Simulation summary

formula & symmetry & functional & result \\
\hline
tetragonal Ir$_{2}$LaAs$_{2}$ & P4/nmm, tetragonal & DFT-r2SCAN & imaginary part of the dielectric constant due to interband transitions at 0.5 eV 51; imaginary part of the dielectric constant due to interband transitions at 0.75 eV 21; imaginary part of the dielectric constant due to interband transitions at 1 eV 17; imaginary part of the dielectric constant due to interband transitions at 1.25 eV 19; imaginary part of the dielectric constant due to interband transitions at 1.5 eV 20; imaginary part of the dielectric constant due to interband transitions at 2 eV 17 \\
tetragonal FeYGe & I4/mmm, tetragonal & DFT-r2SCAN & bare conduction-electron plasma energy E$_{p}$ 2.90 eV; minimum unscreened ħω_p over polarizations 2.49 eV; ħω of the lowest plasmon 15.94 eV; solar energy absorption of an opaque layer 51 %; VLT (10 nm film) 33 %; bandwidth of hyperbolic dispersion 0.00 eV \\
BaFeRhAs2 & I-4m2 & DFT-r2SCAN & largest magnetic moment from the spin density integrated over an atomic sphere 2.83 Bohr magnetons \\
tetragonal Mn$_{2}$CeRaO$_{5}$ & P4/mmm, tetragonal & r2SCAN+U & 450 nm reflectance 15 %; 550 nm reflectance 13 %; 633 nm reflectance 11 %; 650 nm reflectance 10 % \\